First-principles data

Task: estimate the r2SCAN+rVV10 result for HgSb2F12 (P-1).
Answer: electron effective mass at 20° from the normal to the ac plane 0.61 m₀, electron effective mass at 14° from the a axis 0.69 m₀ and electron effective mass perpendicular to the ab plane 1.0 m₀

Task: estimate the HSE06 result for FePO4 (I-4).
Answer: calculated smallest direct band-gap energy Eg,dir 4.52 eV